DFT results

With r²SCAN+rVV10, we obtain for Cs4BeBiAs (P21/m) (temperature: 300) a lattice thermal conductivity along c at 300 K by the Boltzmann equation in r2SCAN of 0.46 W/(m K). With r²SCAN, we obtain for Ir4LaGe3P9 (R3) (temperature: 300) a lattice thermal conductivity along c at 300 K by the Boltzmann equation in r2SCAN of 18.55 W/(m K). Calculations on discandium trisulfide (Sc2S3) (Immm) (temperature: 300) with r²SCAN yield a lattice thermal conductivity along c at 300 K by the Boltzmann equation in r2SCAN of 11.26 W/(m K). With r²SCAN, we obtain for Ga2GeAs2 (R3m) (temperature: 300) a lattice thermal conductivity along c at 300 K by the Boltzmann equation in r2SCAN of 32.00 W/(m K). Calculations on half-Heusler titanium nickel stannide (F-43m) with r²SCAN yield a lattice thermal conductivity along c at 300 K by the Boltzmann equation in r2SCAN of 17.70 W/(m K). Experiment gives it a thermal conductivity of 6.9 W/(m K) (half-Heusler, 298 K, cast, lattice part, electronic part subtracted by Wiedemann-Franz). Calculations on HfLiNaCs2O4 (P-1) (temperature: 300) with r²SCAN yield a lattice thermal conductivity along c at 300 K by the Boltzmann equation in r2SCAN of 0.69 W/(m K). Calculations on KSrBi intermetallic (Pnma) (temperature: 300) with r²SCAN+rVV10 yield a lattice thermal conductivity along c at 300 K by the Boltzmann equation in r2SCAN of 1.03 W/(m K). With r²SCAN, we obtain for Sn2GeTe3 (P3m1) (temperature: 300) a lattice thermal conductivity along c at 300 K by the Boltzmann equation in r2SCAN of 0.80 W/(m K). Calculations on tantalum orthoborate (TaBO4) (I41/amd) (temperature: 300) with r²SCAN yield a lattice thermal conductivity along c at 300 K by the Boltzmann equation in r2SCAN of 51.86 W/(m K) and a ratio of the lattice thermal conductivity to the linear expansion at 300 K in r2SCAN of 15.00 MW/m. With r²SCAN+rVV10, we obtain for thallium arsenic selenide (Tl3AsSe3) (P213) (temperature: 300) a lattice thermal conductivity along c at 300 K by the Boltzmann equation in r2SCAN of 0.31 W/(m K). Measurements on Tl3AsSe3 (hexagonal, R3m) find a thermal conductivity of 0.35 W/(m K) (single crystal, 300 K). With r²SCAN+rVV10, we obtain for Be9Si3N10 (Pm) (temperature: 300) a lattice thermal conductivity along c at 300 K by the Boltzmann equation in r2SCAN of 15.30 W/(m K). Calculations on the platinum tin oxide PtSnO4 (I4/m) (temperature: 300) with r²SCAN yield a lattice thermal conductivity along c at 300 K by the Boltzmann equation in r2SCAN of 58.01 W/(m K).